According to hybrid DFT (HSE06), LiBaN in Pnma has a calculated lowest direct bandgap of 1.31 eV.
According to DFT (r2SCAN), the (012) surface plane of BaPd2SbSn in P2_1/m, no. 11 has a surface formation energy of 0.8 J m-2.